DFT results

CdPbBr2I2 (C2/m, monoclinic) was studied in r2SCAN+D3(BJ), where its lattice constant a equals 15.19 Å, its lattice constant b equals 4.300 Å, its lattice constant c equals 7.573 Å, its density equals 5.621 g/cm³, its mean distance to the nearest neighbour equals 2.922 Å and its β of the conventional cell equals 118.8 °.
K3H2F (Immm, orthorhombic) was studied in r2SCAN, where its lattice constant a equals 3.901 Å, its lattice constant b equals 5.508 Å, its lattice constant c equals 11.73 Å, its density equals 1.823 g/cm³, its mean distance to the nearest neighbour equals 2.723 Å and its shortest distance from K to its first shell of neighbours equals 2.691 Å.
Within r2SCAN, Cu4ScMg (F-43m, cubic) (uniaxial strain ε = +1% along [111]) is found to have a lattice constant a of 7.015 Å, a density of 6.225 g/cm³, a mean distance to the nearest neighbour of 2.610 Å, a shortest distance from Cu to its first shell of neighbours of 2.461 Å, a longest distance from Cu to its first shell of neighbours of 2.501 Å and a mean transverse strain of -0.224 %.
Ag3CuNi (Cm, monoclinic) was studied in r2SCAN, where its lattice constant a equals 8.672 Å, its lattice constant b equals 3.876 Å, its lattice constant c equals 6.078 Å, its density equals 10.06 g/cm³, its mean distance to the nearest neighbour equals 2.677 Å and its β of the conventional cell equals 133.9 °.